DFT results

1. hexagonal La₂O₃, (V_O + Y_La) complex, charge -1, spin 1/2, on the O site with 6 La at a mean 2.73 Å, about C1 symmetry, nucleus: La with 7 O at 2.31 to 2.77 Å, 3.96 Å from the atom with the most spin: hybrid DFT (HSE06) (remark: this charge is never the stable one; the defect's images may have set the spin's place; the isotropic part lacks core polarization) ¹³⁹La isotropic hyperfine coupling constant 14.4 MHz, axial component T of the ¹³⁹La A-tensor (A∥ = a_iso + 2T) 0.31 MHz